With r2SCAN, we obtain for tetragonal Li2CaOTe [P4/mmm, tetragonal] an electron effective mass of 0.33 m0.
Calculations on trigonal Ca2MgSe3 [P-3m1, trigonal] with PBEsol yield a lowest optical phonon frequency at Γ (imaginary shown as negative) of 91.60 cm⁻¹, an orientationally averaged electronic relative permittivity ε_r,∞ of 6.131, an average linear thermal expansion coefficient at 300 K of 15.39 ppm/°C, an α_⊥c(300 K) of 15.58 ppm/°C, a linear expansion coefficient α_∥c at 300 K of 15.01 ppm/°C and an average Grüneisen parameter at 300 K of 1.547.
Calculations on Ga5Al2As4Sb3 [R3m] with PBEsol yield a bulk modulus B_0 of 60 GPa.
With PET-MAD-S 1.6 (machine-learned potential), we obtain for KNa2ZnH5 [Immm] (-0.5% biaxial strain in the (001) plane) a cell volume per atom of 12.6 A^3/atom.
Calculations on rhombohedral Mg2SnGeO6 [R3, rhombohedral] with r2SCAN+D3(BJ) (remark: doubtful: it includes the strain energy of another functional's geometry) yield a ΔE_mix vs. R-3 MgGeO3 and R-3 MgSnO3 of 11.89 meV per atom.
With r2SCANh, we obtain for monoclinic HgZn2CdSSe3 [Cm, monoclinic] (-0.75% isotropic strain within the (001) plane) a calculated min. direct gap of 1.315 eV.
With SCAN, we obtain for rhombohedral BeCd3S2Te2 [R3m, rhombohedral] a calculated min. direct gap of 0.445 eV.
With PBEsol, we obtain for Ta2ZrCN2 [P3m1] a near-Fermi-level density of states (DOS, window half-width ≈ 0.2 eV) of 0.388 states/eV per atom, a G_VRH of 169.8 GPa, an E_Hill of 431.5 GPa, an elastic constant C11 of 528.3 GPa, an elastic constant C12 of 178.3 GPa and an elastic constant C13 of 234.6 GPa.
With N12, we obtain for cubic MgTiIrIn [F-43m, cubic] a lowest optical phonon frequency at Γ (imaginary shown as negative) of 140.6 cm⁻¹ and a birefringence (n_e − n_o) of 0.000.
With PET-MAD-S 1.6 (machine-learned potential), we obtain for rhombohedral RbBa2TlI6 [R3, rhombohedral] an elastic constant C44 of 3.48 GPa, a ν_H of 0.401, an isotropic aggregate V_P of 1.911 km/s, a polycrystalline transverse sound velocity of 0.779 km/s and a Debye temperature from elastic constants of 69.57 K.
Calculations on Rb4SeTe [R-3m] (-3.6% biaxial strain in the (11-20) plane, other dimensions held) with HSE06 yield a calculated min. direct gap of 2.820 eV, a strain energy of 12.96 meV per atom and a direction-averaged in-plane stress σ_ip (positive for tension) of -1.302 GPa.
Calculations on hexagonal YHf2B6 [P6/mmm, hexagonal] with PET-OMAD-S (machine-learned potential) yield a G_VRH of 192.5 GPa, an E_Hill of 440.7 GPa, an elastic constant C11 of 490.3 GPa, an elastic constant C12 of 51.30 GPa, an elastic constant C13 of 104.7 GPa and an elastic constant C33 of 365.7 GPa.
Calculations on LaHf2Cd3In6 [C2/m] with MACE-MPA-0 (machine-learned potential) yield a cell volume per atom of 23.6 A^3/atom.
Calculations on defect chalcopyrite manganese gallium sulfide (+3% (001) biaxial strain, out-of-plane dimension fixed) with r2SCAN yield a maximum spin magnetic moment on a single atom of 4.418 μ_B, a strain energy of 10.83 meV per atom and a direction-averaged in-plane stress σ_ip (positive for tension) of 2.500 GPa.
Calculations on tetragonal ZnAlBSe4 [I-4, tetragonal] (fixed ZnAlBS4 cell) with r2SCAN (remark: without LO-TO splitting) yield a maximum zone-center phonon frequency (no LO-TO splitting) of 644 cm⁻¹.
Calculations on orthorhombic CdZn3Se3Te [Pmm2, orthorhombic] (+2.4% strain along [010], no Poisson relaxation) with HSE06 yield a calculated VBM–CBM gap of 1.64 eV.
Calculations on monoclinic Li2SiSe3 [Cc, monoclinic] with HSE06 yield a formation energy from the elements of -0.99 eV per atom.
Calculations on tetragonal NbRh3Ga2 [P4/mmm, tetragonal] (fixed VRh3Ga2 cell) with HSEsol (remark: without LO-TO splitting) yield a maximum zone-center phonon frequency (no LO-TO splitting) of 279 cm⁻¹.
Calculations on tetragonal RbCdAs [P4/nmm, tetragonal] with PET-MAD-S 1.6 (machine-learned potential) yield a bulk modulus B_0 of 25 GPa.
Calculations on Fe4Pd6ZnAg [I4/mmm] with LDA yield a near-Fermi-level density of states (DOS, window half-width ≈ 0.4 eV) of 0.761 states/eV per atom, a degree of spin polarisation around E_F of -52.13 % and a maximum spin magnetic moment on a single atom of 2.899 μ_B.
With PBEsol, we obtain for monoclinic Cd2Sn2PAs3 [C2, monoclinic] (remark: without LO-TO splitting) a maximum zone-center phonon frequency (no LO-TO splitting) of 314 cm⁻¹.
Calculations on cubic Zn2Ge [Fm-3m, cubic] with r2SCAN yield a mass density of 6.379 g/cm³, an average nearest-neighbor distance of 2.581 Å, a lattice parameter a of 5.961 Å and an average distance from the Zn site to its 4 nearest neighbors of 2.581 Å.
Calculations on TiSTe [P-6m2] (at 3 GPa) with r2SCAN yield a total magnetic moment per atom of 0.03 μB/atom.
Calculations on cubic methane [I-43m, cubic] (P = 1.5 GPa) with HSE06+D3 (remark: doubtful: two programs disagree under rVV10) yield a cell volume per atom of 7.6 A^3/atom.